Computed values

Compound	Symmetry	Case	Theory	Remark	Result
CaF2	Fm-3m	interstitial Cl	HSE	a lower state may be missing; the guest may have taken a host atom's site; a further charge may be stable; the carriers may be the host's own; a charge may not be stable; this method missed its lab check	highest stable charge state 3 e
CdTe (cadmium telluride)	-	Bi-on-Te substitution (BiTe)	DD-RSH-CAM	this method missed its lab check	highest stable charge state 1 e; lower limit of the stable charge states -1 e
Si₂CN₄ (silicon carbodiimide nitride)	Aea2, No. 41	Cu at an interstitial site (Cuᵢ)	HSE	a lower state may be missing; a further charge may be stable; this method missed its lab check	highest stable charge state 2 e
Ga-for-Sn substitution in suspended single-layer SnSe with puckered (phosphorene-like) structure	-	-	HSE	-	most positive stable charge state 1 e; lower limit of the stable charge-state range -1 e